Calculated properties

[ωB97M-V//ωB97X-D3(BJ)] gaseous AlMe2(NMe2), name: (dimethylamido)dimethylaluminium (remark: the ion is at best metastable): Al 3p contribution to the orbital occupied by the extra electron at the optimized anion geometry = 44 %, Al 3s contribution to the orbital occupied by the extra electron at the optimized anion geometry = 14 %, H 1s contribution to the orbital occupied by the extra electron at the optimized anion geometry = 7 %, N 2p contribution to the orbital occupied by the extra electron at the optimized anion geometry = 5 %, C 2s contribution to the orbital occupied by the extra electron at the optimized anion geometry = 4 %, contribution from outside the free atoms' occupied shells to the extra electron's orbital in the optimised anion = 22 %